DFT results

Compound; Symmetry; System; Method; Remark; Result
Cu3SbS4; Pmn21; Ge substituting for Cu (site 2 of 2), 1 in 12; r2SCAN; -; substitution energy 0.64 eV
orthorhombic Au3CuIr2Ni10; Pmmm, No. 47; -; SevenNet-l3i5 (machine-learned potential); -; "shear modulus (Hill average) 62.61 GPa; Young's modulus (Hill average) 169.9 GPa; highest zone-centre vibration of the computed cell 256.1 cm⁻¹; energy of mixing from IrNi5Cu2 and IrNi5Au2 in the Immm structure 2.141 meV/atom; Poisson's ratio (Hill average) 0.357; longitudinal speed of sound in a polycrystal 4.613 km/s"
tetragonal AgAu3; I4/mmm, No. 139; -; PET-MAD-S 1.6 (machine-learned potential); -; volume 17.7 Å³/atom
cubic B6Ba; Pm-3m, No. 221; Cl on the B site (ClB), 2.08% Cl substitution; LDA; doubtful; "net spin moment of the cell 0.130 μB; largest spin moment on one atom 0.015 μB"
orthorhombic ordered Sn1.5Ge2.5C(100); Imm2, No. 44; 7.7 Å slab; rev-vdW-DF2; -; density of states within about 0.2 eV of the Fermi level 0.296 states/eV per atom
tetragonal Co8Pt; I4/mmm, No. 139; -; HSE06; -; calculated band gap 0.00 eV
tetragonal Cd2PoS; I-42d, No. 122; -; WC; -; bulk modulus 48 GPa
cubic AtK2LaO6; Fm-3m, No. 225; -; LAK; doubtful: it includes the strain energy of another functional's geometry; formation energy -1.89 eV/atom
Ag14InSn; P4/mmm; neutral O interstitial, 32-atom cell; PBEsol; -; density of states within about 0.4 eV of the Fermi level 0.268 states/eV per atom
orthorhombic Bi2OS2; Ibam, No. 72; Pb on the Bi site (PbBi), 1 of 12 replaced; optB88-vdW; -; substitution energy 0.46 eV
tetragonal NbO6Ta2; P42/mnm, No. 136; -; LDA; -; density of states within about 0.4 eV of the Fermi level 0.305 states/eV per atom
tetragonal HfSi3Ta4(101); I4/mcm, No. 140; 11.3 Å slab; TM; doubtful: it includes the strain energy of another functional's geometry; surface energy 2.42 J/m2